r2SCAN meta-GGA predicts that a BaSb₂Te₄(100) slab in I4̄2d (remark: may be polar) has a γ_surf of 0.28 J/m^2.
r2SCAN meta-GGA gives Cr₂MnGaC in P4/mmm an average volume per atom of 12.7 A^3/atom.
r2SCAN+rVV10 gives ZnScInSe₄ in Imma an average volume per atom of 24.1 A^3/atom.
r2SCAN+rVV10 gives BiAl₃O₆ in R3̄ a shear elastic modulus of 53 GPa and a Young's modulus of 127 GPa.